Simulation summary

Compound; Symmetry; System; lab value; Theory; Calculated direct gap Eg,dir [eV]
SnS₂; Fd-3m; +1% uniaxial strain along [110]; unstrained SnS2 (CdI2 type, P-3m1): smallest direct gap = 2.88 eV (single crystal, forbidden direct transitions, optical absorption); HSEsol; 2.056
beta-Zn₂V₂O₇; C2/m; -; -; HSE06; 3.925
Hf₃SiO₈; Pmm2; -; -; BLYP; 2.866
CdS; F-43m; on the lattice of CdSe; unstrained CdS (sphalerite, F-43m): band gap = 2.42 eV (298 K); GLLB-SC; 1.854
MgSn₂O₅; Cmcm; -; -; PBEsol; 2.040
Ga₂AlP₃; P3m1; +2% biaxial strain in the (0001) plane; -; PBE+D3(BJ)+SOC; 1.566
ordered MoS₀.₅SeTe₀.₅; P3m1; +0.5% biaxial strain in the (0001) plane; -; LDA; 0.686
ordered InSe₀.₂₅S₀.₇₅; P1; -0.75% biaxial strain in the (001) plane; -; PBEsol+D3; 1.516
MoS₂; -; two-dimensional (2D) nanosheet; -; WC; 1.877
Pb₂SnTiO₆; Pm; -; -; HSE06; 3.130
MoSeS; P-3m1; -; -; PBE+D3(BJ); 1.587
HfSnS4; -; sheet; -; HSE06; 1.837